| Crystal | Case | Method | Remark | ¹⁷O quadrupolar coupling constant C_Q [MHz] | EFG asymmetry parameter η |
|---|---|---|---|---|---|
| reduced-density amorphous InGaZnO4 (ρ = 4.75 g cm⁻³) | O atom (of a hydroxyl; neighbours Zn at 2.00 Å (which has 4 O), Zn at 2.01 Å (4 O), Zn at 2.06 Å (4 O); H at 0.998 Å; 1.0 Å from the defect) at interstitial H (charge -1; as a hydroxyl; nearest metals Zn at 2.4 Å, Zn at 2.4 Å, Zn at 2.5 Å, Zn at 2.5 Å and Ga at 2.6 Å) | DFT-r2SCAN | such values missed their lab check; a learned potential made the glass; it may ionize in a larger cell; metals trap two of the electrons, and in HSE06 such forms are almost never as stable as charge +1 | -4.59 | 0.62 |